Calculated properties

We ran PBEsol on HSE06 geometries on the model's only Hf atom bonded to five O in the amorphous HfSiO4 in a stack of HfSiO4 on Si(001) (remark: atoms' shifts narrowly missed their lab check; one small model of the interface; the frozen core made Hf's shifts 21% too large in test molecules) and found that its initial-state Hf 4f BE shift vs. the mean BE inside a-HfSiO$_4$ is -0.11 eV.
When the model's only Hf atom bonded to eight O in the amorphous HfO2 in a stack of HfO$_2$/GaAs(110) is calculated with PBEsol on HSE06 geometries (remark: atoms' shifts narrowly missed their lab check; one small model of the interface; the frozen core made Hf's shifts 21% too large in test molecules), the initial-state Hf 4f BE shift vs. the mean BE inside a-HfO$_2$ is 0.25 eV.
We ran PBEsol on HSE06 geometries on the model's only Hf atom bonded to four O and one N in the amorphous HfO2 in a stack of HfO$_2$/GaN(0001) (remark: atoms' shifts narrowly missed their lab check; one small model of the interface; the frozen core made Hf's shifts 21% too large in test molecules) and found that its initial-state Hf 4f BE shift vs. the mean BE inside a-HfO$_2$ is 0.53 eV.